formula & symmetry & system & method & remark & result \\
\hline
monoclinic hafnium oxide & - & Al$_{\mathrm{Hf}}$-Ti$_{\mathrm{Hf}}$, charge 0, spin 1/2, about C1 symmetry, nucleus: Ti with 7 O at 1.89 to 2.31 Å, part of the defect, 2.24 Å from the atom with the most spin & DD-PBE0 on HSE06 geometries & transition-metal guests' couplings missed their lab check; a lower, rearranged state exists & isotropic ⁴⁷Ti hyperfine coupling a 2.24 MHz; axial ⁴⁷Ti hyperfine coupling b (A∥ = a + 2b) -0.11 MHz \\
aluminum nitride & - & Si$_{\mathrm{Al}}$-Ti$_{\mathrm{Al}}$, charge -1, spin 3/2, about C1 symmetry, nucleus: Ti with 4 N at 2.07 to 2.24 Å, part of the defect and with the most spin & r2SCAN on HSE06 geometries & transition-metal guests' couplings missed their lab check; much of the isotropic part may be the PAW potential's error; the orbital term is left out, and may be large; in a test radical the isotropic part was over 25% off the all-electron value & isotropic ⁴⁷Ti hyperfine coupling a -4.32 MHz \\
rutile titanium dioxide & - & point defect Pd$_{\mathrm{Ti}}$, charge +1, spin 1/2, about C1 symmetry, nucleus: Ti with 6 O at 1.82 to 2.19 Å, 2.19 Å from the atom with the most spin & PBEsol on HSE06 geometries & hardly checked against measurements for such a metal; a lower, rearranged state exists & isotropic ⁴⁷Ti hyperfine coupling a 1.27 MHz; axial ⁴⁷Ti hyperfine coupling b (A∥ = a + 2b) -0.08 MHz \\
MgO & Fm-3m & Sc on Mg's site next to Ti on Mg's site, charge +1, spin 1, about C2v symmetry, nucleus: Ti with 6 O at 2.13 to 2.16 Å, part of the defect and with the most spin & r2SCAN on HSE06 geometries & transition-metal guests' couplings missed their lab check; much of the isotropic part may be the PAW potential's error; the orbital term is left out, and may be large; in a test radical the isotropic part was over 25% off the all-electron value & isotropic ⁴⁷Ti hyperfine coupling a 17.7 MHz \\